Computed values

With DFT-r2SCAN, we obtain for SrAlGe in No. 194 a reflectivity (450 nm) of 41 %, a reflectivity (550 nm) of 40 %, a reflectivity (633 nm) of 39 % and a reflectivity (650 nm) of 39 %.
With DFT-r2SCAN, we obtain for CeRhC₂ in No. 78 a reflectivity (450 nm) of 45 %, a reflectivity (550 nm) of 46 %, a reflectivity (633 nm) of 47 % and a reflectivity (650 nm) of 48 %.